Simulation summary

indium gallium zinc oxide (ZnInGaO4) (space group R3m), W incorporated on the In sublattice, modeled as ordered, net defect charge +2 e, total spin 1/2
functional: PBEsol
remark: its small supercell probably lowers the symmetry
d(W–O) to the closest O atom: 1.93 angstrom
interatomic distance r_W–O (2nd nearest O): 1.97 angstrom
W–O distance (3rd to 4th nearest O atoms): 2.00 angstrom
interatomic distance r(W–O) to the 5th closest O atom: 2.02 angstrom
interatomic distance r(W–O) to the 6th closest O atom: 2.03 angstrom